Calculated properties

Calculations on Hf4ZrS10 (C2/m) with GLLB-SC yield a calculated band-gap energy of 2.02 eV.

With DFT (PBEsol), we obtain for Ag3In (I4/mmm, No. 139) (-1.6% uniaxial strain along [001]) a calculated band-gap energy of 0.00 eV.